{"formula": "adsorbate-free amorphous HfO₂", "case": "bis(ethylcyclopentadienyl)ruthenium adsorbed, surface cell area 1.19 nm²", "xc": "optB88-vdW//r2SCAN+rVV10", "remark": "not checked against measurements; crowded by its periodic images; one patch of a glass that a learned potential made", "molecular adsorption energy, E(surface + molecule) − E(surface) − E(molecule) [eV]": -1.50}
{"formula": "Si₀.₅Ge₀.₅(100)-(2×1):Cl (1 Cl per dimer atom)", "case": "reaction Si3H8 → SiH(SiH3)2* + H*, 1.22 nm² surface unit cell, gas-phase pressure of 10 Pa", "xc": "transition-state theory on r2SCAN+rVV10", "remark": "this method missed its lab check on sticking probabilities; one random arrangement of the alloy; with estimated vibrations", "log10 of the prefactor of the reaction from the adsorbed state in s⁻¹ at 250 °C": 10.8, "log10(k/s⁻¹) from the adsorbed state at 250 °C": -5.0}
{"formula": "clean (0001) facet of Ru", "case": "reaction HfCp(NMe2)3 → C11H22HfN3* + H* (by C-H scission; HfCp(NMe2)3 = (cyclopentadienyl)tris(dimethylamido)hafnium) at a full inhibitor layer of (dimethylamino)dimethyl(octyl)silane (bound by SiMe2(nOct)(NMe2) → SiC12H28N* + ½ H2; 1.9 per nm²), less one molecule per cell,, surface cell area 1.57 nm²", "xc": "r2SCAN+rVV10", "remark": "not checked against measurements; the reference layer relaxed to a lower form", "ΔE‡ relative to the separated reactants [eV]": -0.33, "activation barrier relative to the adsorbed state [eV]": 1.00, "change in transition-state energy due to the inhibitor (inhibited − uninhibited, most favorable site on each) [eV]": 2.73, "adsorbed-product state energy with respect to the isolated reactants [eV]": -1.10}
{"formula": "clean (111) facet of Cu", "case": "reaction Ru(dmpd)2 → Ru(dmpd)* + dmpd* (Ru(dmpd)2 = bis(2,4-dimethylpentadienyl)ruthenium) at a full inhibitor layer of butanethiol (bound by BuSH → C4H9S* + ½ H2; 6.1 per nm²), less one molecule per cell,, surface cell area 1.48 nm²", "xc": "r2SCAN+rVV10", "remark": "not checked against measurements; a surface atom is drawn up, over an unknown barrier; from a constrained structure, not a true saddle; its electronic state is in doubt", "ΔE‡ relative to the separated reactants [eV]": 4.78, "activation barrier relative to the adsorbed state [eV]": 5.41, "change in transition-state energy due to the inhibitor (inhibited − uninhibited, most favorable site on each) [eV]": 4.49}